CdGa2O4 in P-42m | PBEsol | c33 151.2 GPa | c44 32.09 GPa | Poisson's ratio (Voigt–Reuss–Hill average) 0.359